First-principles data

amorphous SiO2 surface with 4.1 OH groups per square nanometer, reaction O-H* + O-BF2* → (O)2BF* + HF (later ligand exchange; following O-H* + BF3 → O-BF2* + HF; the grafted B is bonded to one O and one OH of the surface), in-plane supercell area of 1.45 nm²; transition-state theory on HSE06-D3(BJ)//r2SCAN+rVV10 (remark: r2SCAN+rVV10 missed its lab check on barriers; one patch of a glass that a learned potential made); lg(k/s⁻¹) for passage through the transition state at 100 °C: -1.4; lg(k/s⁻¹) for passage through the transition state at 200 °C: 1.5; lg(k/s⁻¹) for passage through the transition state at 300 °C: 3.3; lg(k/s⁻¹) for passage through the transition state at 400 °C: 4.7